| Formula | Symmetry | Theory | Mixing energy relative to CuGe2P3 and AgGe2P3 in the Imm2 structure [meV per atom] |
|---|---|---|---|
| CuAgGe4P6 | Cm, monoclinic | HSEsol | 7.709 |